Simulation summary

Q: What does r²SCAN+rVV10 give for the reaction O-H* + MoCl5 → O-MoCl4* + HCl at a full inhibitor layer of pivalic acid (bound by tBuCOOH + OH* → C5H9O2* + H2O; 2.8 per nm²), less one molecule per cell, on amorphous SiO2 with 4.1 OH/nm² (1.45 nm² of surface per supercell) (remark: not checked against measurements; one patch of a glass that a learned potential made; the slab has a lower form)?
A: The transition-state energy referenced to the reactants at infinite separation is 0.05 eV, the E_a from the adsorbed state is 1.10 eV, the E_TS(inhibited) − E_TS(uninhibited), each at its best site is 0.47 eV, the reaction energy from the separated reactants to the adsorbed products is -0.36 eV and the ΔE, separated reactants → separated products is -0.03 eV.